PBEsol ΔSCF on r2SCAN+rVV10 geometries run on α-quartz SiO2(0001) with 9.7 F per nm², C atom (bonded to 3 H and O) of intact adsorbed MeOH, 0.70 nm⁻² coverage (remark: its lab check passed, but had no case like this) finished: EB(C 1s) (adsorbate-free surface E_vac = 0, calibrated to one experimental line) = 293.01 eV
HSE06 ΔSCF on r2SCAN geometries run on wurtzite gallium(III) nitride, defect pair of a Ge-for-Ga substitution and an In-for-Ga substitution (GeGa–InGa), charge +1, atom: In with 4 N at 2.09 to 2.14 Å, part of the defect (remark: such values missed their lab check, which had only other elements) finished: In 3d core-level binding energy shift relative to substitutional In on the Ga site in charge state 0 = 0.48 eV